Simulation summary

Crystal, Case, Method, Remark, Result
"Si(111), with one H on each top Si atom", "etch step (*Si)GeF3 + HCl(g) → *SiH + GeClF3(g) (HCl breaking the last Ge-Si back bond), 1.15 nm² cell", HSE06-D3(BJ)//r²SCAN+rVV10 with a ωB97M-V cluster correction, r2SCAN+rVV10 missed its lab check on barriers; a lower path may exist, barrier height ΔE‡ above the adsorbed pre-reaction complex 2.35 eV; ΔE‡ measured from the separated reactants 2.10 eV; reverse barrier height measured from the adsorbed product state 2.11 eV
amorphous SiO2 film surface with an areal OH density of 4.1/nm², "reaction OH* + nPrCOOH → C4H7O2* + H2O (nPrCOOH = butanoic acid), supercell area of 1.45 nm²", optB88-vdW//r²SCAN+rVV10, r2SCAN+rVV10 missed its lab check on barriers; one patch of a glass that a learned potential made; the slab has a lower form, barrier height measured from the adsorbed state 1.14 eV; transition-state energy referenced to the reactants at infinite separation -0.35 eV